Mg3CuGa3 (space group C2/m) by r2SCAN meta-GGA -> mean atomic volume 18.2 Å^3/atom
ordered KMg0.5Zn0.5F3 (space group P4/mmm) by r2SCAN+rVV10 -> conduction-band density of states effective mass 0.54 m_e, valence-band DOS effective mass 3.69 m_e, minimum CB to CB+1 separation ΔE_min around the CBM 3.56 eV, lightest principal electron mass 0.53 m_e, maximum directional electron effective mass 0.57 m_e, energy separation between the CBM and the opposite-spin conduction band edge 0.00 eV